Simulation summary

compound & symmetry & theory & result \\
\hline
Rh$_6$In$_2$C (rhodium indium carbide) & Fm$\bar{3}$m, #225 & DFT-r2SCAN & states at the Fermi level 0.71 per eV per atom \\
Na$_6$InF$_{12}$ (sodium indium fluoride) & R$\bar{3}$, #148 & DFT-HSE06 & calculated band gap 3.11 eV \\